With DFT (r2SCAN), we obtain for FeLaC$_{2}$ [Cc] a calculated density of 6.50 g/cm³, an energy above the convex hull of competing phases of 41 meV atom⁻¹, a cohesion energy of 6.16 eV/atom and a DOS at the Fermi level of 0.05 per eV per atom. Calculations on RuSi$_{3}$ [C2/c] with DFT (r2SCAN) yield a calculated density of 5.45 g/cm³, an energy above the convex hull of competing phases of 72 meV atom⁻¹, a cohesion energy of 5.43 eV/atom and a DOS at the Fermi level of 0.01 per eV per atom.